DFT results

crystal & symmetry & case & method & remark & result & lab value \\
\hline
MoWC2 & P-6m2 & on the lattice of NbMoC2 & r²SCAN & - & Debye temperature (elastic) 677.5 K & - \\
rhombohedral Sn$_3$CdSe$_2$Te$_2$ & #160 & - & PBEsol & - & cell volume per atom 27.6 A^3/atom & - \\
α-WO$_3$ & #130 & under uniaxial strain of +1.5% in the [001] direction, other dimensions fixed & r²SCAN & - & optical absorption threshold at 10 per micron 2.291 eV; refractive index at a wavelength of 589 nm 2.978; refractive index at a wavelength of 193 nm 1.242; extinction coefficient at 193 nm 1.048 & unstrained WO3 (P21/c): refractive index 2.5 (single crystal, 298 K, mean of principal indices, modified Chaulnes method) \\
monoclinic Al$_6$MoTi & #12 & - & revTPSS & - & DOS within ~0.2 eV of E$_F$ 0.233 states/eV per atom & - \\
CaPb3 & Pm-3m & -3% biaxial strain in the (001) plane & LDA & - & elastic strain energy 9.749 meV atom⁻¹; mean in-plane stress (negative in compression) -1.879 GPa & - \\
monoclinic O$_2$IF & #9 & - & HSE06+D3 & doubtful: two programs disagree under rev-vdW-DF2 & cell volume per atom 16.2 A^3/atom & - \\
monoclinic SnTiCa$_2$PN$_3$ & #6 & ε$_{biax}$ = +2.4% in the (001) plane, all other strains zero & HSE06 & - & computed minimum direct band gap 0.799 eV; elastic strain energy 12.72 meV atom⁻¹; mean in-plane stress (negative in compression) 5.576 GPa & - \\
hexagonal PtTiSi & #189 & - & PBEsol & - & VRH shear modulus G 100.9 GPa; E$_{VRH}$ 260.2 GPa; stiffness matrix element C11 349.4 GPa; stiffness matrix element C12 146.4 GPa; stiffness matrix element C13 143.6 GPa; stiffness matrix element C33 290.3 GPa & - \\
rhombohedral Sc$_2$CdS$_4$ & #166 & - & HSE06+D3 & - & computed minimum direct band gap 3.445 eV; directionally averaged hole effective mass (harmonic mean) 0.907 m_0 & Sc2CdS4 (spinel, Fd-3m): band gap 2.3 eV \\
orthorhombic Zn$_2$MgCaSe$_4$ & #38 & - & HSE06 & - & computed E$_g$ 2.71 eV & - \\
cubic RuLiCs$_2$C$_6$N$_6$ & #225 & - & MACE-MPA-0 (machine-learned potential) & - & stiffness matrix element C11 61.97 GPa; stiffness matrix element C12 26.68 GPa; stiffness matrix element C44 -4.14 GPa & - \\
orthorhombic Al$_5$Fe$_6$Mn & #65 & - & AM05 & doubtful: it includes the strain energy of another functional's geometry & ΔH$_f$ -0.28 eV per atom & - \\
tetragonal Ru$_5$FeSi$_4$ & #123 & - & r²SCAN & not the ground state & ΔH$_f$ -0.55 eV per atom & - \\
trigonal Al$_2$GaAs$_3$ & #156 & - & r²SCAN & - & Debye temperature (elastic) 379.3 K & - \\
Ba3Ga2Ge2 & Immm & - & PBEsol & - & DOS within ~0.2 eV of E$_F$ 0.452 states/eV per atom & - \\
cubic Sn$_2$La$_2$O$_7$ & #227 & under uniaxial strain of +3% in the [110] direction, other dimensions fixed & PBEsol & - & elastic strain energy 9.796 meV atom⁻¹; uniaxial tensile stress (negative in compression) 7.598 GPa & - \\